DFT results

Task: estimate the PET-MAD-S 1.6 (machine-learned potential) result for VPdGe (vanadium palladium germanide) in #129.
Answer: lowest optical phonon frequency at Γ (imaginary shown as negative) 88.32 1/cm

Q: What does DFT-PBEsol give for HgBe<sub>3</sub>S<sub>2</sub>Se<sub>2</sub> in #156?
A: The lowest optical phonon frequency at Γ (imaginary shown as negative) is 38.45 1/cm, the mean clamped-ion dielectric constant is 6.778 and the orientationally averaged refractive index in the long-wavelength limit is 2.603.

Q: What does SevenNet-l3i5 (machine-learned potential) give for ZrW3C4 in R-3m?
A: The lowest optical phonon frequency at Γ (imaginary shown as negative) is 27.26 1/cm.

Q: What does PET-MAD-S 1.6 (machine-learned potential) give for Li2O in Fm-3m?
A: The lowest optical phonon frequency at Γ (imaginary shown as negative) is 464.6 1/cm.